First-principles data

tetragonal Ca₃Fe₂O₅Br₂ (I4/mmm), cell parameters taken from Ca₃Fe₂O₅Cl₂ | r2SCAN meta-GGA | mean distance to the nearest neighbour 2.218 Å | mean distance from the Br site to its 14 nearest neighbours 3.239 Å
Mo2CrTaN4 (P-3m1), on the lattice of Mo2CrRuN4 | r2SCAN meta-GGA | mean distance to the nearest neighbour 2.111 Å | mean distance from the Ta site to its 6 nearest neighbours 2.222 Å
NaAuC2 (P4/mmm), +2% biaxial strain in the (001) plane, other dimensions held | HSE06 hybrid DFT | mean distance to the nearest neighbour 1.816 Å | shortest distance from Au to its first shell of neighbours 1.987 Å | longest distance from Au to its first shell of neighbours 1.987 Å
orthorhombic Na₂Ga₂SeTe₃ (Fmm2), cell parameters taken from In₂Ga₂SeTe₃ | DFT (PBEsol) | mean distance to the nearest neighbour 2.736 Å | mean distance from the Na site to its 10 nearest neighbours 3.408 Å
monoclinic Ti₃NbAl₈ (Cm), ε = +2% along [010], all other strain components zero | r2SCAN meta-GGA | mean distance to the nearest neighbour 2.722 Å | shortest distance from Ti to its first shell of neighbours 2.710 Å | longest distance from Ti to its first shell of neighbours 3.026 Å
rhombohedral SnSi₇C₂Ge₆ (R3m), +1.6% (0001) biaxial strain, out-of-plane dimension fixed | r2SCAN meta-GGA | mean distance to the nearest neighbour 2.247 Å | shortest distance from Ge to its first shell of neighbours 2.370 Å | longest distance from Ge to its first shell of neighbours 2.658 Å
tetragonal HfZr₄Zn₅ (P4/mmm), ε = +1.6% along [100], all other strain components zero | r2SCAN meta-GGA | mean distance to the nearest neighbour 2.879 Å | shortest distance from Zn to its first shell of neighbours 2.851 Å | longest distance from Zn to its first shell of neighbours 3.367 Å
rhombohedral CoPdSn₆ (R3̄), cell parameters taken from CoCuSn₆ | DFT (PBEsol) | mean distance to the nearest neighbour 2.489 Å | mean distance from the Pd site to its 6 nearest neighbours 2.651 Å
rock-salt LuBi (Fm3̄m), ε = -1.5% along [001], all other strain components zero | DFT (PBEsol) | mean distance to the nearest neighbour 3.020 Å | shortest distance from Lu to its first shell of neighbours 3.020 Å | longest distance from Lu to its first shell of neighbours 3.066 Å
tetragonal Sn₅Ge₃O₈ (I4mm), cell parameters taken from Pb₅Ge₃O₈ | r2SCAN meta-GGA | mean distance to the nearest neighbour 2.140 Å | mean distance from the Sn site to its 4 nearest neighbours 2.242 Å
alpha-Ti, under +6.75% shear between [0001] and [112̄0] | r2SCAN meta-GGA | mean distance to the nearest neighbour 2.795 Å | shortest distance from Ti to its first shell of neighbours 2.795 Å | longest distance from Ti to its first shell of neighbours 2.955 Å
trigonal Ti₂V₂SSe₇ (P3m1), cell parameters taken from Ti₂Mo₂SSe₇ | r2SCAN+D3(BJ) | mean distance to the nearest neighbour 2.502 Å | mean distance from the V site to its 6 nearest neighbours 2.479 Å
orthorhombic Ni₃Ag₃Ga₂ (Pmmm), cell parameters taken from Ni₃Cu₃Ga₂ | r2SCAN meta-GGA | mean distance to the nearest neighbour 2.463 Å | mean distance from the Ag site to its 12 nearest neighbours 2.551 Å
Ba6NiAu (P-31c), +0.75% shear strain between [1-100] and [0001] | r2SCAN meta-GGA | mean distance to the nearest neighbour 3.138 Å | shortest distance from Ni to its first shell of neighbours 3.110 Å | longest distance from Ni to its first shell of neighbours 3.126 Å
orthorhombic V₂TaGe₆ (C222), cell parameters taken from Hf₂TaGe₆ | r2SCAN meta-GGA | mean distance to the nearest neighbour 2.712 Å | mean distance from the V site to its 10 nearest neighbours 2.834 Å
cubic NbO (Pm3̄m), under +6.75% shear between [001] and [110] | r2SCAN meta-GGA | mean distance to the nearest neighbour 2.109 Å | shortest distance from Nb to its first shell of neighbours 2.109 Å | longest distance from Nb to its first shell of neighbours 2.110 Å
Rb2CaPbBr6 (Fm-3m), on the lattice of Cs2CaPbBr6 | HSE06 hybrid DFT | mean distance to the nearest neighbour 3.140 Å | mean distance from the Rb site to its 12 nearest neighbours 4.146 Å
CdBi2 (P-3m1) | DFT (PBEsol) (remark: doubtful) | mean distance to the nearest neighbour 3.072 Å
SnMoS4, sheet | r2SCAN meta-GGA | mean distance to the nearest neighbour 2.447 Å | height between the outermost atoms 3.158 Å | lattice constant a 5.756 Å | lattice constant b 7.141 Å | mean distance from the Sn site to its 6 nearest neighbours 2.645 Å
tetragonal TiTa₄Re₅ (P4/mmm), cell parameters taken from TiTa₄Mn₅ | r2SCAN meta-GGA | mean distance to the nearest neighbour 2.616 Å | mean distance from the Re site to its 8 nearest neighbours 2.624 Å
rhombohedral InMgSb (R3m), -3.6% (0001) biaxial strain, out-of-plane dimension fixed | r2SCAN meta-GGA | mean distance to the nearest neighbour 2.908 Å | shortest distance from Sb to its first shell of neighbours 2.882 Å | longest distance from Sb to its first shell of neighbours 3.210 Å
monoclinic Hf₂InTe₄ (P2/m), ε = +3% along [010], all other strain components zero | r2SCAN meta-GGA | mean distance to the nearest neighbour 2.975 Å | shortest distance from In to its first shell of neighbours 3.406 Å | longest distance from In to its first shell of neighbours 3.496 Å
triclinic C₁₈H₄F₄N₄Se₄ (P1̄), cell parameters taken from C₁₈H₄F₄N₄S₄ | HSE06+D3 | mean distance to the nearest neighbour 1.333 Å | mean distance from the Se site to its 2 nearest neighbours 1.883 Å
rhombohedral CsRb₄CuSb₂ (R3̄m), under +2.25% shear between [0001] and [11̄00] | HSE06 hybrid DFT | mean distance to the nearest neighbour 3.283 Å | shortest distance from Cu to its first shell of neighbours 2.511 Å | longest distance from Cu to its first shell of neighbours 2.511 Å
trigonal TiPt₂S₃Se₃ (P3m1), cell parameters taken from ZrPt₂S₃Se₃ | HSE06+D3 | mean distance to the nearest neighbour 2.452 Å | mean distance from the Ti site to its 6 nearest neighbours 2.518 Å
orthorhombic ScGa (Pnma), cell parameters taken from ScSi | r2SCAN meta-GGA | mean distance to the nearest neighbour 2.601 Å | mean distance from the Ga site to its 2 nearest neighbours 2.446 Å
cubic Cu (Fm3̄m), ε = +3% along [001], all other strain components zero | r2SCAN meta-GGA | mean distance to the nearest neighbour 2.532 Å | shortest distance from Cu to its first shell of neighbours 2.532 Å | longest distance from Cu to its first shell of neighbours 2.570 Å
cubic Ba₂WInO₆ (Fm3̄m), cell parameters taken from Ba₂WAlO₆ | r2SCAN meta-GGA | mean distance to the nearest neighbour 2.107 Å | mean distance from the In site to its 6 nearest neighbours 2.049 Å
tetragonal Pd₅ZnBi (P4/mmm), +3% (001) biaxial strain, out-of-plane dimension fixed | r2SCAN meta-GGA | mean distance to the nearest neighbour 2.775 Å | shortest distance from Zn to its first shell of neighbours 2.765 Å | longest distance from Zn to its first shell of neighbours 2.874 Å
monoclinic Fe₃Pt (P2/m), cell parameters taken from Fe₃Ni | DFT (PBEsol) | mean distance to the nearest neighbour 2.392 Å | mean distance from the Pt site to its 8 nearest neighbours 2.469 Å
BeTe (F-43m), +2.4% uniaxial strain along [110], other dimensions held | HSE06 hybrid DFT | mean distance to the nearest neighbour 2.446 Å | shortest distance from Be to its first shell of neighbours 2.446 Å | longest distance from Be to its first shell of neighbours 2.469 Å
rhombohedral CaRhCl₆ (R3̄), under +3.38% shear between [0001] and [112̄0] | r2SCAN meta-GGA | mean distance to the nearest neighbour 2.374 Å | shortest distance from Rh to its first shell of neighbours 2.321 Å | longest distance from Rh to its first shell of neighbours 2.328 Å